Calculated properties

SnGe3 (P-4m2), Pmm2 order by GFN1-xTB (tight binding) => energy difference ΔE with respect to the P-4m2 ordered configuration 0.000 meV/atom
InAlSb₂ (Ima2, orthorhombic) by SCAN (remark: doubtful: it includes the strain energy of another functional's geometry) => energy difference ΔE with respect to the P-4m2 ordered configuration 3.097 meV/atom
AlGaN₂ (R3m, rhombohedral) by PET-OMAD-S (machine-learned potential) => energy difference ΔE with respect to the P-4m2 ordered configuration 3.668 meV/atom
Al₂PAs (F-43m, cubic) by revPBE (remark: doubtful: it includes the strain energy of another functional's geometry) => energy difference ΔE with respect to the P-4m2 ordered configuration 1.578 meV/atom
Al₃GaSb₄ (I-42m, tetragonal) by MACE-MPA-0 (machine-learned potential) => energy difference ΔE with respect to the P-4m2 ordered configuration -0.799 meV/atom
In₂Ti₃Zr₃C₂ (Pmmm, orthorhombic) by LAK (remark: doubtful: it includes the strain energy of another functional's geometry) => energy difference ΔE with respect to the P-4m2 ordered configuration -29.86 meV/atom
GaAlAs₂ (F-43m, cubic) by GFN1-xTB (tight binding) => energy difference ΔE with respect to the P-4m2 ordered configuration 5.020 meV/atom
Pb₂Cs₂Cl₃Br₃ (P4mm, tetragonal) by PET-MAD-S 1.6 (machine-learned potential) => energy difference ΔE with respect to the P-4m2 ordered configuration -0.603 meV/atom
Al2SbAs (F-43m) by HSE06 (remark: doubtful: it includes the strain energy of another functional's geometry) => energy difference ΔE with respect to the P-4m2 ordered configuration 6.889 meV/atom
Sc2Ru3Cu3C2 (P4mm) by revPBE (remark: doubtful: it includes the strain energy of another functional's geometry) => energy difference ΔE with respect to the P-4m2 ordered configuration -18.48 meV/atom
Mg₂SSe (R3m, rhombohedral) by HSE06 (remark: doubtful: it includes the strain energy of another functional's geometry) => energy difference ΔE with respect to the P-4m2 ordered configuration 2.378 meV/atom
CuPt-ordered GaInSb₂ by PBEsol+D3 => energy difference ΔE with respect to the P-4m2 ordered configuration 6.429 meV/atom
GaBP2 (P-4m2), Pmm2 order with 67% unlike pairs by PET-OMat-S (machine-learned potential) => energy difference ΔE with respect to the P-4m2 ordered configuration 17.52 meV/atom
Ga2PN (P-4m2), P222 order by MACE-MPA-0 (machine-learned potential) => energy difference ΔE with respect to the P-4m2 ordered configuration 0.001 meV/atom
Ga2PAs (Ima2) by r²SCAN+D3(BJ) (remark: doubtful: it includes the strain energy of another functional's geometry) => energy difference ΔE with respect to the P-4m2 ordered configuration 0.755 meV/atom
CuPt-ordered In₂SbAs (R3m, rhombohedral) by PBEsol => energy difference ΔE with respect to the P-4m2 ordered configuration 3.302 meV/atom